Computed values

We ran PBEsol on CaSc2In4 intermetallic (I4/mmm) and found that its volume per atom is 24 A^3/atom.

We ran WC on AsPtS (P213) and found that its formation energy is -0.4 eV atom⁻¹.